DFT results

* Ir (Fm-3m), C–vacancy complex, C adjacent to 5 Ir: RPBE on rescaled r2SCAN geometries (remark: not checked against measurements) Eb of interstitial C to the vacancy (no ZPE, Eb > 0 for attraction) 0.99 eV, C–vacancy binding energy (relative to interstitial C, positive for attraction, with r2SCAN ZPE correction) 0.99 eV
* CTi (Fm-3m), zinc replacing titanium, rich limits from the elemental reference phases or the onset of spontaneous vacancy formation, neglecting secondary compound phases: PBEsol on r2SCAN geometries (remark: not checked against measurements) solution energy of Zn under Ti-rich conditions, relative to bulk Zn 5.25 eV, solution energy of Zn under C-rich conditions, relative to bulk Zn 4.58 eV
* amorphous In-Ga oxide (In:Ga = 1:5), Ga atom (bonded to 5 O; 3.67 Å from the defect) at interstitial H (charge -1; as a hydroxyl; nearest metals Ga at 2.5 Å, Ga at 2.5 Å, Ga at 2.7 Å, Ga at 3.0 Å and Ga at 3.1 Å): r²SCAN (remark: such values missed their lab check; a learned potential made the glass; metals trap two of the electrons, and in HSE06 such forms are almost never as stable as charge +1; includes a lasting rearrangement of the glass) nuclear quadrupole coupling constant C_Q of ⁷¹Ga 26.2 MHz, asymmetry parameter η of the electric field gradient tensor 0.28
* clean Ge(001)-2x1, reaction BCl3(g) → BCl2* + Cl* (dissociative adsorption; the two halves go to neighbouring atoms of two dimers in one row) at whichever two nearby dimer atoms give the lowest path (bare Ge and bare Ge), periodic surface cell, 2.56 nm²: r2SCAN+rVV10 (remark: not checked against measurements) precursor-state adsorption energy before reaction (negative = bound) -0.99 eV, reaction energy ΔE, separated reactants → product -1.30 eV